Computed values

A neutral oxygen interstitial in orthorhombic HfNb2IrO8 (Cmmm, no. 65) (24-atom supercell, referenced to the pure elements) was studied in HSE06 (remark: doubtful: it includes the strain energy of another functional's geometry), where its defect formation energy equals -0.09 eV.
Pd3In (Fmmm) was studied in PBEsol, where its bulk modulus K equals 173 GPa.
Within PBEsol, magnesium at the aluminum position in trigonal ordered In0.5Al0.5As (P3m1, no. 156) (1 out of 9) is found to have a substitutional energy of 0.31 eV.
Vanadium at the silicon position in orthorhombic Cu2HgSiS4 (Pmn21, no. 31) (1 out of 4) was studied in DSH, where its calculated largest E_g near the Fermi energy equals 1.902 eV, its calculated HOMO-LUMO gap equals 1.902 eV, its M_tot per cell equals 1 μ_B and its highest spin moment of any atom equals 1.127 μ_B.
trigonal TaAlSi (0001) (P3212, no. 153) (slab thickness = 11.2 Å) was studied in WC, where its work function φ equals 4.17 eV.
Within AM05, monoclinic ordered Ba1.5Sr1.5Sn0.5Ge1.5Pb (C2, no. 5) is found to have a DOS near E_F (about ±0.4 eV) of 0.412 states/eV per atom.
Indium at the cadmium position in tetragonal CdSnZn2Te4 (I-4, no. 82) (1 out of 4) was studied in LDA, where its calculated HOMO-LUMO gap equals 0.000 eV.
Within HSEsol, orthorhombic TiV6Mo5 (010) (Cmmm, no. 65) (slab thickness = 19.4 Å) is found to have a calculated VBM–CBM gap of 0.00 eV.